{"formula": "Y/Mo-codoped HfO2 in the antipolar Pbca phase, 6.25 cation% Y and 3.12 cation% Mo", "case": "σ = 0, single SQS configuration, Hf29Y2MoO64", "xc": "r²SCAN", "remark": "not checked against measurements", "relative energy with respect to the ferroelectric Pca2_1 phase [meV per formula unit]": -14.4}
{"formula": "tetragonal (P42/nmc) ZrO2 with Y on 3.12% of the cation sites, Gd on 3.12% of the cation sites and compensating vacancies on 1.56% of the O sites", "case": "stress-free, one quasi-random Zr30YGdO63 cell", "xc": "LDA", "remark": "the same calculation in r2SCAN+rVV10 missed its lab check", "relative energy with respect to the ferroelectric Pca2_1 phase [meV per formula unit]": -22.2}
{"formula": "Hf0.25Zr0.75O2 with the monoclinic P21/c structure, Sr acceptors on 6.25% of the cation sublattice, O-site vacancies (3.12%) providing charge compensation", "case": "σ = 0, single SQS configuration, Zr23Hf7Sr2O62", "xc": "r²SCAN", "remark": "not checked against measurements", "relative energy with respect to the ferroelectric Pca2_1 phase [meV per formula unit]": -29.0}
{"formula": "ZrO2 with the monoclinic P21/c structure and dual cation substitution by Ge (3.12%) and Sn (3.12%)", "case": "σ = 0, single SQS configuration, Zr30GeSnO64", "xc": "LDA", "remark": "not checked against measurements", "relative energy with respect to the ferroelectric Pca2_1 phase [meV per formula unit]": -34.1}
{"formula": "Mg/Ta-codoped HfO2 in the antipolar Pbca phase, 3.12 cation% Mg and 6.25 cation% Ta", "case": "σ = 0, single SQS configuration, Hf29Ta2MgO64", "xc": "HSE06 on r²SCAN+rVV10 geometries", "remark": "not checked against measurements", "relative energy with respect to the ferroelectric Pca2_1 phase [meV per formula unit]": -12.3}
{"formula": "m-phase Hf0.75Zr0.25O2 (P21/c) with a silicon content of 6.25% of all cations", "case": "σ = 0, single SQS configuration, Hf23Zr7Si2O64", "xc": "HSE06 on r²SCAN+rVV10 geometries", "remark": "not checked against measurements", "relative energy with respect to the ferroelectric Pca2_1 phase [meV per formula unit]": -66.2}
{"formula": "antipolar orthorhombic (Pbca) Hf0.5Zr0.5O2 with Sc on 3.12% of the cation sites and P on 3.12% of the cation sites", "case": "stress-free, one quasi-random Hf15Zr15ScPO64 cell", "xc": "r²SCAN", "remark": "not checked against measurements", "relative energy with respect to the ferroelectric Pca2_1 phase [meV per formula unit]": 0.2}
{"formula": "tetragonal P42/nmc Hf0.75Zr0.25O2 with Ba substituting 6.25% of the cation sites and charge-compensating vacancies on 3.12% of the O sites", "case": "σ = 0, single SQS configuration, Hf23Zr7Ba2O62", "xc": "LDA", "remark": "the same calculation in r2SCAN+rVV10 missed its lab check; the tetragonal cell is distorted, and is tetragonal only on average", "relative energy with respect to the ferroelectric Pca2_1 phase [meV per formula unit]": -5.6}
{"formula": "P42/nmc tetragonal HfO2 containing 6.25% magnesium and 12.5% niobium on the metal sites", "case": "σ = 0, single SQS configuration, Hf26Nb4Mg2O64", "xc": "HSE06 on r²SCAN+rVV10 geometries", "remark": "the same calculation in r2SCAN+rVV10 missed its lab check; the tetragonal cell is distorted, and is tetragonal only on average", "relative energy with respect to the ferroelectric Pca2_1 phase [meV per formula unit]": 46.2}
{"formula": "antipolar orthorhombic (Pbca) Hf0.5Zr0.5O2 with Al on 6.25% of the cation sites and W on 3.12% of the cation sites", "case": "stress-free, one quasi-random Zr15Hf14Al2WO64 cell", "xc": "LDA", "remark": "not checked against measurements", "relative energy with respect to the ferroelectric Pca2_1 phase [meV per formula unit]": -2.5}
{"formula": "tetragonal (P42/nmc) Hf0.25Zr0.75O2 with La on 12.5% of the cation sites and compensating vacancies on 3.12% of the O sites", "case": "stress-free, one quasi-random Zr21Hf7La4O62 cell", "xc": "PBEsol", "remark": "the same calculation in r2SCAN+rVV10 missed its lab check; the polar phase is strongly distorted; the tetragonal cell is distorted, and is tetragonal only on average", "relative energy with respect to the ferroelectric Pca2_1 phase [meV per formula unit]": -30.8}
{"formula": "Hf0.75Zr0.25O2 with the monoclinic P21/c structure, Al acceptors on 12.5% of the cation sublattice, O-site vacancies (3.12%) providing charge compensation", "case": "σ = 0, single SQS configuration, Hf21Zr7Al4O62", "xc": "r²SCAN", "remark": "not checked against measurements", "relative energy with respect to the ferroelectric Pca2_1 phase [meV per formula unit]": -61.3}
{"formula": "ZrO2 with the monoclinic P21/c structure and dual cation substitution by Sr (3.12%) and Mo (3.12%)", "case": "σ = 0, single SQS configuration, Zr30SrMoO64", "xc": "HSE06 on r²SCAN+rVV10 geometries", "remark": "not checked against measurements", "relative energy with respect to the ferroelectric Pca2_1 phase [meV per formula unit]": -48.3}
{"formula": "tetragonal P42/nmc Hf0.25Zr0.75O2 with Ga substituting 6.25% of the cation sites and charge-compensating vacancies on 1.56% of the O sites", "case": "σ = 0, single SQS configuration, Zr23Hf7Ga2O63", "xc": "LDA", "remark": "the same calculation in r2SCAN+rVV10 missed its lab check", "relative energy with respect to the ferroelectric Pca2_1 phase [meV per formula unit]": -10.7}
{"formula": "Hf0.25Zr0.75O2 with the monoclinic P21/c structure, Gd acceptors on 12.5% of the cation sublattice, O-site vacancies (3.12%) providing charge compensation", "case": "σ = 0, single SQS configuration, Zr21Hf7Gd4O62", "xc": "HSE06 on r²SCAN+rVV10 geometries", "remark": "not checked against measurements; the polar phase is strongly distorted; a more distorted form of the stress-free polar phase is lower", "relative energy with respect to the ferroelectric Pca2_1 phase [meV per formula unit]": -59.4}
{"formula": "titanium-doped Hf0.75Zr0.25O2, antipolar orthorhombic phase (Pbca), dopant concentration 3.12% of cation sites", "case": "σ = 0, single SQS configuration, Hf23Zr8TiO64", "xc": "r²SCAN+rVV10", "remark": "not checked against measurements", "relative energy with respect to the ferroelectric Pca2_1 phase [meV per formula unit]": -17.8}